With PET-OMat-S (machine-learned potential), we obtain for PbZnSSe (Pmm2) (remark: without LO-TO splitting) a maximum zone-center phonon frequency (no LO-TO splitting) of 306 cm^-1.
Calculations on ordered Sn0.5Ge0.5Se0.75Te0.25 (Pmmm) with PET-OMat-S (machine-learned potential) yield a GH of 25.58 GPa and a Young's modulus (Voigt–Reuss–Hill average) of 65.10 GPa.